Compound, Case, Functional, Remark, (-1/-3) charge transition level above the VBM at +2% biaxial strain in the (001) plane [eV]
β-Si₃N₄, "carbon–carbon defect pair (C_Si–C_N), most favourable atomic arrangement for each defect charge", HSE, it may have changed its form; not checked against measurements, 4.631